Q: What does hybrid DFT (HSE06) give for InGa4As4Sb(100) surface (space group #44) (slab thickness = 8.3 Å)?
A: The electron affinity is 3.8 eV.

Q: What does PET-OMat-S (machine-learned potential) give for ScVO4(010) surface (space group #13) (slab thickness = 15.6 Å)?
A: The surface energy is 0.5 J/m2.

Q: What does vdW-DF-cx give for ZrRuFeSn(110) surface (space group #216) (slab thickness = 11.1 Å)?
A: The density of states within about 0.2 eV of the Fermi level is 0.724 states/eV per atom, the spin polarisation near the Fermi level is -49.40 % and the largest spin moment on one atom is 1.969 μB.

Q: What does r²SCAN+D3(BJ)-ATM give for RhPd5(010) surface (space group #65) (slab thickness = 11.6 Å)?
A: The work function is 5.0 eV.

Q: What does DFT (PBEsol) give for CaRu2GeAs (space group #107)?
A: The volume is 18 Å³/atom.

Q: What does vdW-DF-cx give for a C dopant on a N site (C_N) (next to 4 In) in In4GaAlN6 (space group #146) (on 1 of 12 sublattice sites) (remark: doubtful: it includes the strain energy of another functional's geometry)?
A: The substitution energy is 3.7 eV.

Task: estimate the PBEsol+SOC result for a sheet of Cu2TiTe3.
Answer: density of states within about 0.4 eV of the Fermi level 0.324 states/eV per atom

Q: What does HSEsol give for Zn4Al3(0001) surface (space group #176) (slab thickness = 4.6 Å)?
A: The work function is 4.3 eV.

Q: What does DFT (r2SCAN) give for an In dopant on a Sn site (In_Sn) in Zr3Nb2Sn3 (space group #193) (on 1 of 12 sublattice sites)?
A: The substitution energy is 0.5 eV.

Q: What does AM05 give for a Sb dopant on a Hg site (Sb_Hg) in HgRhF6 (space group #148) (on 1 of 4 sublattice sites) (remark: doubtful: it includes the strain energy of another functional's geometry)?
A: The substitution energy is -2.4 eV.

Task: estimate the DFT (LDA) result for a sheet of NbSe5 (space group #63) (3 ML) (remark: doubtful).
Answer: work function 4.5 eV

Q: What does hybrid DFT (HSE06) give for KAt (space group #225)?
A: The formation energy is -1.7 eV/atom.